Calculated properties

r2SCAN predicts that carbon trapped by the nickel vacancy in NiSi2 (nickel disilicide) (Fm-3m) (nearest neighbors of C: 4 Si) has a shortest C-Si distance of 1.82 Å and a distance of C from the nearest ideal Ni site (a vacated one) of 1.05 Å.